{"compound": "Na5Er4Si4O16F", "space_group": "I-4", "method": "r2SCAN meta-GGA", "E(VB) − E(VB−1) [eV]": 0.00}
{"compound": "cesium gold hydride (CsAuH4)", "space_group": "C2/c", "method": "r2SCAN meta-GGA", "E(VB) − E(VB−1) [eV]": 0.17}